DFT results

Within r2SCAN, tetragonal TiGeSe (space group P4/nmm, No. 129) is found to have a density of 6.46 g/cm³, an energy above competing phases of 51 meV/atom, a cohesive energy of 4.55 eV/atom and a states at Fermi level of 0.24 per eV per atom.
tetragonal PaAl$_4$ (space group I4/mmm, No. 139) was studied in BEEF-vdW, where its density equals 5.79 g/cm³ and its states at Fermi level equals 1.26 per eV per atom.
Within rev-vdW-DF2, Tl2SrXeS2 (space group R-3m) is found to have a density of 5.39 g/cm³ and an energy above competing phases of 18 meV/atom.
orthorhombic BiSCl (space group Pnma, No. 62) was studied in r2SCAN+rVV10, where its density equals 5.73 g/cm³, its energy above competing phases equals 21 meV/atom and its cohesive energy equals 3.12 eV/atom. Experiment gives it a density of 6.04 g/cm³ (298 K, X-ray).
cubic ScPd$_2$Sb (space group Fm$\bar{3}$m, No. 225) was studied in r2SCAN, where its density equals 8.90 g/cm³, its cohesive energy equals 4.54 eV/atom and its states at Fermi level equals 0.32 per eV per atom.
monoclinic InSbO$_4$ (space group P2/c, No. 13) was studied in r2SCAN+rVV10, where its density equals 6.95 g/cm³, its energy above competing phases equals 8 meV/atom and its cohesive energy equals 4.59 eV/atom. In experiments on InSbO4 (tetragonal, P42/mnm), the density is 6.89 g/cm³ (calculated from lattice parameters).
orthorhombic ErPS (space group Pnma, No. 62) was studied in r2SCAN, where its density equals 6.61 g/cm³ and its energy above competing phases equals -41 meV/atom.
Within r2SCAN, monoclinic BaLaPr$_2$Ni$_4$ (space group P2$_1$/m, No. 11) (no spin) is found to have a density of 6.75 g/cm³ and a states at Fermi level of 0.713 per eV per atom.
tetragonal Nb$_3$BrCl$_6$ (space group I4/mmm, No. 139) was studied in r2SCAN+rVV10, where its density equals 3.81 g/cm³, its energy above competing phases equals 38 meV/atom and its cohesive energy equals 4.46 eV/atom.
Within r2SCAN+rVV10, tetragonal CsGdTe$_4$ (space group P4/nbm, No. 125) is found to have a density of 5.96 g/cm³, an energy above competing phases of -13 meV/atom and a cohesive energy of 3.64 eV/atom.
Within PBE, ZrHgCdIn (space group Pmmm) is found to have a density of 9.89 g/cm³, an energy above competing phases of -52 meV/atom, a cohesive energy of 2.57 eV/atom and a states at Fermi level of 0.38 per eV per atom.
Within r2SCAN+rVV10, rhombohedral AuAcO$_2$ (space group R$\bar{3}$m, No. 166) is found to have a density of 9.06 g/cm³, an energy above competing phases of 105 meV/atom and a cohesive energy of 5.67 eV/atom.
Within PBE, cubic AcO (space group Fm$\bar{3}$m, No. 225) is found to have a density of 10.35 g/cm³, an energy above competing phases of 201 meV/atom, a cohesive energy of 5.96 eV/atom and a states at Fermi level of 0.52 per eV per atom.
Within r2SCAN, monoclinic BaCu$_2$S$_2$ (space group C2/m, No. 12) is found to have a density of 5.15 g/cm³, an energy above competing phases of 15 meV/atom and a cohesive energy of 4.26 eV/atom.
Within r2SCAN+rVV10, orthorhombic K$_3$SbSe$_4$ (space group Cmc2$_1$, No. 36) is found to have a density of 3.67 g/cm³, an energy above competing phases of -30 meV/atom and a cohesive energy of 3.07 eV/atom.
Within r2SCAN, tetragonal CaOsIrSi$_2$ (space group I$\bar{4}$m2, No. 119) is found to have a density of 9.44 g/cm³, an energy above competing phases of -16 meV/atom, a cohesive energy of 6.15 eV/atom and a states at Fermi level of 0.51 per eV per atom.
Within r2SCAN, orthorhombic K$_2$Ag$_2$GeS$_4$ (space group Fddd, No. 70) is found to have a density of 3.66 g/cm³, an energy above competing phases of -16 meV/atom and a cohesive energy of 3.37 eV/atom.
Within r2SCAN, rhombohedral BaSrPt (space group R3m, No. 160) is found to have a density of 5.50 g/cm³, an energy above competing phases of 21 meV/atom, a cohesive energy of 3.86 eV/atom and a states at Fermi level of 0.38 per eV per atom.
Within r2SCAN+rVV10, orthorhombic NaScTiO$_4$ (space group Pnma, No. 62) is found to have a density of 3.87 g/cm³, an energy above competing phases of 22 meV/atom and a cohesive energy of 6.37 eV/atom.
Hf2Ni2Pb (space group Cmmm) was studied in r2SCAN, where its density equals 12.70 g/cm³, its energy above competing phases equals 32 meV/atom, its cohesive energy equals 5.38 eV/atom and its states at Fermi level equals 0.52 per eV per atom.
Within r2SCAN+rVV10, Y2HgS4 (space group P-1) is found to have a density of 4.61 g/cm³, an energy above competing phases of 55 meV/atom and a cohesive energy of 4.85 eV/atom.
Within vdW-DF-cx, matlockite-type BaClF is found to have a density of 4.67 g/cm³ and an energy above competing phases of -53 meV/atom. As measured, BaClF (P4/nmm) has a density of 4.51 g/cm³ (tetragonal, 291 K).
orthorhombic Ti$_2$AlSi$_3$ (space group Amm2, No. 38) was studied in r2SCAN, where its density equals 3.94 g/cm³, its energy above competing phases equals 7 meV/atom, its cohesive energy equals 5.05 eV/atom and its states at Fermi level equals 0.33 per eV per atom.
orthorhombic BaLaRh$_2$Si$_2$ (space group Pmma, No. 51) was studied in r2SCAN+rVV10, where its density equals 6.71 g/cm³, its cohesive energy equals 5.17 eV/atom and its states at Fermi level equals 0.729 per eV per atom.
rhombohedral Ca$_3$Pd$_2$ (space group R$\bar{3}$, No. 148) was studied in r2SCAN, where its density equals 4.28 g/cm³, its energy above competing phases equals -18 meV/atom, its cohesive energy equals 3.51 eV/atom and its states at Fermi level equals 0.37 per eV per atom.
Ca2IrGaC6 (space group P-6m2) was studied in r2SCAN, where its density equals 5.01 g/cm³, its cohesive energy equals 6.28 eV/atom and its states at Fermi level equals 0.29 per eV per atom.
Within PBEsol, orthorhombic Ag$_3$SBr (space group Fmm2, No. 42) is found to have a density of 6.84 g/cm³.
URh2Zn2 (space group I4/mmm) was studied in r2SCAN, where its density equals 11.99 g/cm³, its cohesive energy equals 4.29 eV/atom and its states at Fermi level equals 0.894 per eV per atom.
NaNi2MnO6 (space group R3) was studied in r2SCAN+U, where its density equals 5.00 g/cm³, its energy above competing phases equals 150 meV/atom and its states at Fermi level equals 0.42 per eV per atom.
tetragonal CsSrNi$_4$As$_4$ (space group P4/mmm, No. 123) was studied in PBE, where its density equals 5.95 g/cm³, its energy above competing phases equals 11 meV/atom, its cohesive energy equals 3.84 eV/atom and its states at Fermi level equals 0.78 per eV per atom.
cubic ScRhSb (space group F$\bar{4}$3m, No. 216) was studied in r2SCAN, where its density equals 7.21 g/cm³, its energy above competing phases equals -99 meV/atom, its cohesive energy equals 5.05 eV/atom and its states at Fermi level equals 0.86 per eV per atom.
Within r2SCAN, monoclinic Ca$_2$La$_2$SnO$_7$ (space group P2$_1$, No. 4) is found to have a density of 5.46 g/cm³, an energy above competing phases of 73 meV/atom and a cohesive energy of 6.00 eV/atom.